CHF₂CFCH₂F⁺ formation from gas-phase CHF₂CF₂CH₂F (e⁻ + CHF₂CF₂CH₂F → CHF₂CFCH₂F⁺ + F + 2e⁻) (parent molecule: 1,1,2,2,3-pentafluoropropane) was studied in CCSD(T)//ωB97X-D3(BJ), where its minimum energy thermochemically required for the reaction at 0 K equals 13.82 eV.
TiF⁺ formation from gas-phase TiHF (e⁻ + TiHF → TiF⁺ + H + 2e⁻) was studied in B2GP-PLYP-D3(BJ)//ωB97X-D3(BJ) (remark: not checked against measurements), where its minimum energy thermochemically required for the reaction at 0 K equals 9.64 eV.
the gas-phase dissociative electron attachment e⁻ + Ta(NEt)Cl3 → TaCl3 + NEt⁻ was studied in r2SCAN-D4//ωB97X-D3(BJ) (remark: not checked against measurements; a ground state's spin is unsure), where its minimum energy thermochemically required for the reaction at 0 K equals 5.75 eV.
the gas-phase dissociative ionization e⁻ + AsH2(NHMe) → AsH(NHMe)⁺ + H + 2 e⁻ was studied in PBE0-D3(BJ)//ωB97X-D3(BJ) (remark: not checked against measurements), where its minimum energy thermochemically required for the reaction at 0 K equals 9.86 eV.
Within PBE0-D3(BJ)//ωB97X-D3(BJ), the gas-phase ion-pair formation e⁻ + BH2(tBu) → BH(tBu)⁺ (rearranged) + H⁻ + e⁻ (remark: not checked against measurements) is found to have a minimum energy thermochemically required for the reaction at 0 K of 9.47 eV.
Within ωB97M-V//ωB97X-D3(BJ), the gas-phase dissociative electron attachment e⁻ + Si(CF3)Cl → SiCl + CF3⁻ (remark: not checked against measurements) is found to have a minimum energy thermochemically required for the reaction at 0 K of 1.21 eV.
gas-phase negative ion formation via e⁻ + CH₂SiH₃ → SiH₂CH₂ + H⁻ (parent molecule: silylmethyl radical) was studied in CCSD(T)//ωB97X-D3(BJ) (remark: not checked against measurements), where its minimum energy thermochemically required for the reaction at 0 K equals 1.62 eV.
the reaction PbOF₂(g) + e⁻ → PbF₂⁺(g) + O⁻(g) + e⁻ was studied in ωB97M-V//ωB97X-D3(BJ) (remark: not checked against measurements; unsure, as CCSD(T) disagrees), where its minimum energy thermochemically required for the reaction at 0 K equals 10.40 eV.